Calculated properties

When Mg4IrPdIn2 (P-6m2) is calculated with GGA-PBEsol (remark: without LO-TO splitting), the top optical phonon is 301 cm⁻¹.
We ran GGA-PBEsol on RhNi5Cu6 (P2/m) (remark: without LO-TO splitting) and found that its top optical phonon is 291 cm⁻¹.
When LiAuH2 (R-3m) is calculated with PET-OMAD-S (machine-learned potential) (remark: without LO-TO splitting), the top optical phonon is 2027 cm⁻¹.
We ran PET-MAD-S 1.6+D3(BJ) (machine-learned potential) on AsP5 (Cm) (remark: without LO-TO splitting) and found that its top optical phonon is 435 cm⁻¹.
When Fe4CoSi (P4/mmm) is calculated with MACE-MPA-0 (machine-learned potential) (remark: without LO-TO splitting), the top optical phonon is 315 cm⁻¹.
When Sc6Sn2N (Fm-3m) is calculated with MACE-MPA-0 (machine-learned potential) (remark: without LO-TO splitting), the top optical phonon is 418 cm⁻¹.
We ran GGA-PBEsol on Ti2Ru3Ni2Al3 (P4mm) (remark: without LO-TO splitting) and found that its top optical phonon is 398 cm⁻¹.
When La5PAs4 (Immm) is calculated with PET-OMat-S (machine-learned potential) (remark: without LO-TO splitting), the top optical phonon is 224 cm⁻¹.
We ran GGA-PBEsol on LaPtAlSi2 (I4mm) (remark: without LO-TO splitting) and found that its top optical phonon is 377 cm⁻¹.
We ran MACE-MPA-0 (machine-learned potential) on TiFeSi (Pnma) (remark: without LO-TO splitting) and found that its top optical phonon is 428 cm⁻¹.
When CoNiCuAl2 (P3m1) is calculated with EAM (force field) (remark: without LO-TO splitting), the top optical phonon is 330 cm⁻¹.
We ran GGA-PBEsol on NbPd8 (I4/mmm) (remark: without LO-TO splitting) and found that its top optical phonon is 216 cm⁻¹.
We ran GGA-PBEsol on BaRhAg2In4 (R-3m) (remark: without LO-TO splitting) and found that its top optical phonon is 149 cm⁻¹.
When CsBiN (C2/m) is calculated with PET-OMat-S (machine-learned potential) (remark: doubtful: it relaxed to a cell whose proportions differ from the given one's by over 8%; without LO-TO splitting), the top optical phonon is 2065 cm⁻¹.
We ran GGA-PBEsol on TaNiSi (R-3m) (remark: without LO-TO splitting) and found that its top optical phonon is 351 cm⁻¹.
We ran PET-OMat-S (machine-learned potential) on Ti3TaGa2C2 (P3m1) (remark: without LO-TO splitting) and found that its top optical phonon is 662 cm⁻¹.
When IrCo2Ni2Al5 (P4mm) is calculated with GGA-PBEsol (remark: without LO-TO splitting), the top optical phonon is 421 cm⁻¹.
We ran GGA-PBEsol on SrRuNiSi2 (I-4m2) (remark: without LO-TO splitting) and found that its top optical phonon is 401 cm⁻¹.
When SrCoTeO5 (C2/c) is calculated with SevenNet-l3i5 (machine-learned potential) (remark: without LO-TO splitting), the top optical phonon is 681 cm⁻¹.
When Al5PAsSb3 (R3m) is calculated with GGA-PBEsol (remark: without LO-TO splitting), the top optical phonon is 420 cm⁻¹.
We ran N12 on RhCo3 (P4/mmm) (remark: without LO-TO splitting) and found that its top optical phonon is 235 cm⁻¹.
When NbRh2Zn (I4/mmm) is calculated with PET-MAD-S 1.6 (machine-learned potential) (remark: doubtful: it relaxed to a cell whose proportions differ from the given one's by over 8%; without LO-TO splitting), the top optical phonon is 225 cm⁻¹.
We ran GGA-PBEsol on Fe3Pt4Ni2 (C2/m) (remark: without LO-TO splitting) and found that its top optical phonon is 248 cm⁻¹.
When LuBiO3 (Pnma) is calculated with GGA-PBEsol (remark: without LO-TO splitting), the top optical phonon is 574 cm⁻¹.